First-principles data

At the DFT (r2SCAN) level, YAl4N5 (C2/m) shows an average of the 6 shortest interatomic distances from the Al site of 2.109 angstrom.